Simulation summary

Calculations on Si–N bond scission by aqueous HF/H₃PO₄ in the SiN_x model cluster Si(NH₂)₂(OH)-N(SiH₃)₂ (associative reaction path, 1 M etchant as a preformed complex, 3 added explicit waters) with ωB97M-V/SMD//B3LYP-D4 (remark: this method missed its lab check; probably overstates the barrier, as another protonated group would leave first; ωB97M-V's Si-N barriers are far below those from measured etch rates) yield a ΔG‡(25 °C, largest rise from reactants or any earlier minimum) of 45.4 kJ mol⁻¹ and a common logarithm of the transition-state theory (TST) rate per bond per second with 1 molar pre-associated etchant at 25 °C of 4.8.
With PBE0-D3(BJ)/SMD//B3LYP-D4, we obtain for aqueous H₂O₂ oxidation, with NH₃ participating, of the Si–Ge bond in a cluster mimicking SiGe (Si(OH)₃-GeH₃) (stepwise oxidation mechanism, with 3 additional explicit waters, etchant as a preformed complex at 1 M) (remark: this method missed its lab check; ωB97M-V's barriers for Ge and SiGe are far above those from measured etch rates) a ΔG‡(25 °C, largest rise from reactants or any earlier minimum) of 53.7 kJ mol⁻¹ and a common logarithm of the transition-state theory (TST) rate per bond per second with 1 molar pre-associated etchant at 25 °C of 3.4.